Simulation summary

DFT (LDA) gives AgSn2Te3 (Immm) (+2% uniaxial strain along [010]) a calculated energy band gap of 0.00 eV.

DFT (PBEsol) predicts that NaLi2ScP2 (P-3m1) has a calculated energy band gap of 0.23 eV.

HSE12s predicts that Hf2NbSe2Te4 (P3m1) (uniaxial strain ε = +1.5% along [11-20]) has a calculated energy band gap of 0.00 eV.

mTASK gives Cs2K2Mg4SbP3 (I4mm) (same cell size and shape as Cs2K2Mg4SbAs3) a calculated energy band gap of 3.42 eV.

HSE12 gives SrSn2Ge2 (P-3m1) a calculated energy band gap of 0.00 eV.

M11-L predicts that ZnSbSe2S (P-1) has a calculated energy band gap of 0.84 eV.

BLYP predicts that Hf4NiZn (Cmmm) (on the lattice of Hf4PdZn) has a calculated energy band gap of 0.00 eV.

In the lab, unstrained CdP2 (phase not stated) shows a band gap of 2.02 eV. optB86b-vdW gives CdP2 (Pna21) (+2.4% biaxial strain in the (001) plane, other dimensions held) a calculated energy band gap of 1.37 eV.

HSEsol gives Ba4SSe3 (P4/mmm) a calculated energy band gap of 2.74 eV.

hybrid DFT (HSE06) predicts that Mg2NiAg (P4/mmm) has a calculated energy band gap of 0.00 eV.

SOGGA gives BaPbI (R-3m) (uniaxial strain ε = +1% along [11-20]) a calculated energy band gap of 0.00 eV.

HISS+SOC predicts that AuTlI3Br (Cc) has a calculated energy band gap of 1.15 eV.